Formula  Space group  Case  Method  Remark  Isotropic ¹¹⁹Sn hyperfine coupling constant A_iso [MHz]  Axial component b of the tin-119 hyperfine tensor (A∥ = A_iso + 2b) [MHz]
rutile SnO2  P42/mnm  Zn on Sn's site, charge +2, spin 2, about C2v symmetry, nucleus: Sn with 6 O at 2.06 to 2.10 Å, 4.24 Å from the atom with the most spin, mean of 4 alike  r2SCAN on HSE06 geometries  a lower, rearranged state exists; the isotropic part lacks core polarization  10.8  -0.27